Computed values

Q: What does r²SCAN+rVV10 give for a sheet of Br1 Cl3 Mg2 [C2/m] (thickness of 2 layers)?
A: The ionization potential (IP) is 8.2 eV.

Task: estimate the PBE+D3 result for a Ga1 In1 O3(0001) slab [R-3] (14.1 Å thick layer).
Answer: ionization potential (IP) 6.3 eV

Q: What does DFT-PBE give for the (100) surface of SnGeO4 [Cmmm] (13.1 Å film)?
A: The ionization potential (IP) is 7.9 eV.

Q: What does r²SCAN+D3(BJ) give for the (010) surface of In5NP3As [Imm2] (4.1 Å film)?
A: The ionization potential (IP) is 5.1 eV.

Q: What does vdW-DF-cx give for a sheet of Mo1 S3 Se1 W1 [Pm] (thickness of 2 layers) (remark: doubtful)?
A: The ionization potential (IP) is 5.6 eV.

Q: What does DFT-PBEsol give for the (100) surface of WTiO4 [Imm2] (4.0 Å film)?
A: The ionization potential (IP) is 4.5 eV.

Q: What does DFT-PBEsol give for a Mg1 S2(11-20) slab [R-3m] (5.9 Å thick layer)?
A: The ionization potential (IP) is 4.8 eV.

Q: What does PBE0@PBE give for a vacancy-ordered double perovskite Cs2TeI6(111) slab (6.7 Å thick layer)?
A: The ionization potential (IP) is 6.6 eV.

Q: What does DFT-PBEsol give for the (001) surface of HfO2 [Pbca] (5.0 Å film)?
A: The ionization potential (IP) is 7.4 eV.

Task: estimate the PBE+D3(BJ) result for the (11-20) surface of MgZnO2 [R-3m] (6.1 Å film).
Answer: ionization potential (IP) 4.7 eV

Task: estimate the RPBE result for the (0001) surface of 4H-Ge [P63/mmc] (13.4 Å film, hydrogen-capped).
Answer: ionization potential (IP) 4.2 eV

Q: What does DFT-PBEsol give for a sheet of As1 B1?
A: The ionization potential (IP) is 5.0 eV.